{"compound": "La-Fe compound La2Fe17", "space_group": "R-3m", "method": "r2SCAN", "magnetic moment [μB/atom]": 2.20}
{"compound": "iron gallium nitride Fe3GaN", "space_group": "Cmcm", "system": "+1% isotropic strain within the (001) plane", "method": "HSE06", "magnetic moment [μB/atom]": 1.91}
{"compound": "tetragonal bilayer strontium ruthenate", "system": "shear strain of +1.8% between the [110] and [001] directions", "method": "r2SCAN", "magnetic moment [μB/atom]": 0.34}
{"compound": "Co-Pt-Pd compound CoPt2Pd2", "space_group": "I4/mmm", "system": "15 GPa", "method": "LAK", "magnetic moment [μB/atom]": 0.67}
{"compound": "S3Se5Ti3V", "space_group": "P3m1", "system": "+3% uniaxial deformation along [1-100]", "method": "r²SCAN+D3(BJ)", "magnetic moment [μB/atom]": 0.09}
{"compound": "Fe-Ni compound Fe3Ni5", "space_group": "P4/mmm", "system": "3 GPa", "method": "mBEEF", "magnetic moment [μB/atom]": 1.47}
{"compound": "lanthanum chromium aluminum oxide La2CrAlO6", "space_group": "P4/mmm", "method": "WC", "remark": "not the ground state", "magnetic moment [μB/atom]": 0.30}
{"compound": "C6H14CuN4O12", "space_group": "P-1", "method": "r2SCAN", "magnetic moment [μB/atom]": 0.03}